First-principles data

Q: What does DFT (PBEsol) give for orthorhombic NiAsTe (No. 31) (at the lattice parameters of NiAsSe)?
A: The lowest optical phonon at the zone centre (negative if imaginary) is 90.11 cm⁻¹.

Q: What does PET-MAD-S 1.6 (machine-learned potential) give for hexagonal CuPtSr2As2 (No. 187)?
A: The lowest optical phonon at the zone centre (negative if imaginary) is 59.80 cm⁻¹.

Task: estimate the DFT (PBEsol) result for V2Al3 (C2/m).
Answer: lowest optical phonon at the zone centre (negative if imaginary) 191.0 cm⁻¹

Q: What does r2SCAN+D3(BJ) give for hexagonal Mo2TiWS8 (No. 187)?
A: The lowest optical phonon at the zone centre (negative if imaginary) is 20.41 cm⁻¹.